Calculated properties

According to HSE, Au3In3BiSb2 (P3m1) (remark: doubtful) has an electronic DOS in a window of about ±0.2 eV centered on the Fermi energy of 0.337 states/eV per atom.
At the HSE level, a (101)-oriented surface of tetragonal AlMn2 (I4/mmm) (film thickness 10.5 Å) (remark: doubtful) shows an electronic DOS in a window of about ±0.2 eV centered on the Fermi energy of 0.432 states/eV per atom.
At the AM05 level, tetragonal AlCa2Sr (P4mm) shows an electronic DOS in a window of about ±0.2 eV centered on the Fermi energy of 0.831 states/eV per atom and a Fermi-surface average of vF of 3.812 10⁵ m/s.
At the r²SCAN level, a (0001) slab of NiPd3 (roughly 9 Å in thickness, outermost Pd sites occupied by Zn) shows an electronic DOS in a window of about ±0.2 eV centered on the Fermi energy of 0.640 states/eV per atom.
According to HSE, a (100)-oriented surface of tetragonal Ag2Au5Cu (I4/mmm) (film thickness 8.0 Å) has an electronic DOS in a window of about ±0.2 eV centered on the Fermi energy of 0.248 states/eV per atom.
According to r2SCAN+D3(BJ)-ATM, cubic NSc6Sn2 (Fm-3m) has an electronic DOS in a window of about ±0.2 eV centered on the Fermi energy of 1.040 states/eV per atom.
According to HSEsol, the (110) surface of Nb8Pt (I4/mmm) (13.7 Å film) has an electronic DOS in a window of about ±0.2 eV centered on the Fermi energy of 0.767 states/eV per atom.
According to HSE, a (010)-oriented surface of monoclinic Ga2La3Ni4 (C2/m) (film thickness 6.3 Å) has an electronic DOS in a window of about ±0.2 eV centered on the Fermi energy of 0.562 states/eV per atom.
At the r2SCAN+SOC level, the (10-10) surface of Hf3Ti3Ge2Si (P-62m) (12.1 Å film) shows an electronic DOS in a window of about ±0.2 eV centered on the Fermi energy of 0.835 states/eV per atom.
According to HISS, a (110)-oriented surface of cubic LuMoO6Ra2 (Fm-3m) (film thickness 8.9 Å) has an electronic DOS in a window of about ±0.2 eV centered on the Fermi energy of 0.364 states/eV per atom.
According to GGA-PBEsol, a (110)-oriented surface of monoclinic Sb3Se2Te2 (C2/m) (film thickness 12.2 Å) has an electronic DOS in a window of about ±0.2 eV centered on the Fermi energy of 0.309 states/eV per atom.
According to HSE, a (101)-oriented surface of tetragonal Mg2Sc2Zr (I4/mmm) (film thickness 9.5 Å) has an electronic DOS in a window of about ±0.2 eV centered on the Fermi energy of 0.655 states/eV per atom.
At the r2SCAN+D3(BJ) level, 1T-niobium ditelluride shows an electronic DOS in a window of about ±0.2 eV centered on the Fermi energy of 0.616 states/eV per atom and a Fermi-surface average of vF of 4.637 10⁵ m/s.
At the HSEsol level, a (10-10)-oriented surface of hexagonal GaPd2Sr (P63/mmc) (film thickness 3.8 Å) shows an electronic DOS in a window of about ±0.2 eV centered on the Fermi energy of 0.472 states/eV per atom.
At the DFT-LDA level, a (110)-oriented surface of tetragonal Fe4NiPt3 (P4/mmm) (film thickness 7.5 Å) shows an electronic DOS in a window of about ±0.2 eV centered on the Fermi energy of 1.123 states/eV per atom, a spin polarization P close to the Fermi level of -54.09 % and a highest spin moment of any atom of 3.125 Bohr magnetons.
At the HSE12s level, the (100) surface of Zr6PdIn (I4/mmm) (11.0 Å film) shows an electronic DOS in a window of about ±0.2 eV centered on the Fermi energy of 1.024 states/eV per atom.
At the HSE level, tetragonal CrMn4Nb5 (P4/mmm) shows an electronic DOS in a window of about ±0.2 eV centered on the Fermi energy of 0.303 states/eV per atom, a spin polarization P close to the Fermi level of -31.78 % and a highest spin moment of any atom of 1.789 Bohr magnetons.
At the GGA-PBEsol level, a (10-11)-oriented surface of rhombohedral Co2Ni2Ru3 (R-3m) (film thickness 8.9 Å) shows an electronic DOS in a window of about ±0.2 eV centered on the Fermi energy of 1.647 states/eV per atom, a spin polarization P close to the Fermi level of -15.10 % and a highest spin moment of any atom of 1.529 Bohr magnetons.
According to HSE, hexagonal IrRu5 (P-62m) has an electronic DOS in a window of about ±0.2 eV centered on the Fermi energy of 0.604 states/eV per atom.
At the HSE12 level, a (110) film of Sc3RuAg2 (about 9 Å thick (on the ordered crystal's own axes), with Cu for the outermost Ag) shows an electronic DOS in a window of about ±0.2 eV centered on the Fermi energy of 0.506 states/eV per atom.
At the HISS level, a (110)-oriented surface of tetragonal CoNi3Pt (I4mm) (film thickness 7.3 Å) shows an electronic DOS in a window of about ±0.2 eV centered on the Fermi energy of 0.212 states/eV per atom, a spin polarization P close to the Fermi level of 36.52 % and a highest spin moment of any atom of 2.284 Bohr magnetons.
At the r²SCAN level, tetragonal CoCuNi4 (P4/mmm) shows an electronic DOS in a window of about ±0.2 eV centered on the Fermi energy of 1.099 states/eV per atom, a spin polarization P close to the Fermi level of -74.56 %, a VRH shear modulus G of 89.34 GPa, a VRH-averaged elastic modulus E of 234.7 GPa, an elastic modulus C11 of 383.4 GPa and an elastic modulus C12 of 88.54 GPa.
At the optB88-vdW level, a (10-10)-oriented surface of rhombohedral AuBaPd2 (R-3m) (film thickness 6.7 Å) shows an electronic DOS in a window of about ±0.2 eV centered on the Fermi energy of 0.418 states/eV per atom.
At the DFT-LDA level, rhombohedral Sc2SeSi (R-3m) shows an electronic DOS in a window of about ±0.2 eV centered on the Fermi energy of 0.261 states/eV per atom and a Fermi-surface average of vF of 4.830 10⁵ m/s.